Q: What does RPBE//rev-vdW-DF2 give for the elementary step CH3NC(CH3)NCH2* + * → CH3NC(CH3)NCH* + H* on Co(0001)?
A: The forward barrier Ea,fwd, referenced to the adsorbed reactant is 0.43 eV and the apparent activation energy relative to the gas-phase reactant is -0.45 eV.

Q: What does optB88-vdW//rev-vdW-DF2 give for cyclo[SiSiSi]* ring opening to SiSiSi* over Mo(321) (remark: the same calculation in rev-vdW-DF2 missed its lab check; an adsorbate's atoms are at most weakly bonded to each other; the saddle has no imaginary mode on a rigid slab)?
A: The forward barrier Ea,fwd, referenced to the adsorbed reactant is 0.07 eV.

Task: estimate the RPBE//rev-vdW-DF2 result for the reaction dmbd* → CH3C(CH2)C(CH2)CH2* + H* on Ru/Si-terminated CsCl-type RuSi(110) (dmbd: 2,3-dimethylbutadiene).
Answer: forward barrier Ea,fwd, referenced to the adsorbed reactant 0.92 eV and apparent activation energy relative to the gas-phase reactant 1.02 eV

Task: estimate the rev-vdW-DF2 result for the elementary step CH2C(CH)OH* + * → CH2C(CH)O* + H* on Ni(111) (remark: this method missed its lab check).
Answer: forward barrier Ea,fwd, referenced to the adsorbed reactant 0.96 eV

Q: What does rev-vdW-DF2 give for the reaction Ni(dmap)* → Ni(CH3N(CH3)CHCH(CH3)O)* + H* on Ni/Si-terminated NiSi(111) (dmap: 1-dimethylamino-2-propoxide) (remark: this method missed its lab check)?
A: The forward barrier Ea,fwd, referenced to the adsorbed reactant is 1.56 eV.

Q: What does r2SCAN+rVV10//rev-vdW-DF2 give for the decomposition of adsorbed Al(acac)I into adsorbed AlI and adsorbed acetylacetonate on IrAl(110) with Al/Ir termination (acac: acetylacetonate) (remark: the same calculation in rev-vdW-DF2 missed its lab check; DFT didn't follow the whole path)?
A: The forward barrier Ea,fwd, referenced to the adsorbed reactant is 1.57 eV.

Q: What does RPBE//rev-vdW-DF2 give for RuOF* → RuF* + O* on Ru(0001) precovered with 3.9 O/nm² (surface cell area 1.02 nm²)?
A: The forward barrier Ea,fwd, referenced to the adsorbed reactant is 0.32 eV, the reverse activation energy relative to the separately adsorbed products is 0.54 eV and the transition-state energy relative to that on the clean surface, both referenced to the gas phase is 0.76 eV.

Task: estimate the rev-vdW-DF2 result for the reaction MoH2Cp2* → MoHCp2* + H* on Si-terminated hexagonal MoSi2(10-11) (remark: this method missed its lab check).
Answer: forward barrier Ea,fwd, referenced to the adsorbed reactant 0.22 eV and apparent activation energy relative to the gas-phase reactant -1.02 eV

Task: estimate the RPBE//rev-vdW-DF2 result for decomposition of adsorbed CH3C(C)NCCHN to adsorbed CH3C(C)NC and adsorbed HCN on Al/Co-terminated CoAl(110).
Answer: forward barrier Ea,fwd, referenced to the adsorbed reactant 1.17 eV

Task: estimate the RPBE//rev-vdW-DF2 result for the fragmentation of adsorbed C2H5 into CH3 and CH2 adspecies on Al-terminated Al3Ti(110).
Answer: forward barrier Ea,fwd, referenced to the adsorbed reactant 1.90 eV

Q: What does optB88-vdW//rev-vdW-DF2 give for the reaction SiHI* → SiI* + H* on Si-terminated NbSi2(10-12) (remark: the same calculation in rev-vdW-DF2 missed its lab check)?
A: The forward barrier Ea,fwd, referenced to the adsorbed reactant is 0.04 eV.

Q: What does r2SCAN+rVV10//rev-vdW-DF2 give for the reaction cyclo[CCCH2CHCHCCH2CH]* → cyclo[CCCH2CHCHCCHCH]* + H* on Rh(111) (remark: the same calculation in rev-vdW-DF2 missed its lab check; the slab's lower magnetic state isn't used)?
A: The forward barrier Ea,fwd, referenced to the adsorbed reactant is 0.49 eV.